First-principles data

compound  symmetry  system  method  wavenumber below which vibrational modes carry 50% of the heat current [cm⁻¹]  wavenumber below which vibrational modes carry 90% of the heat current [cm⁻¹]
RbMg4Sb3  P4/mmm  at 300 K  r2SCAN+rVV10  48  227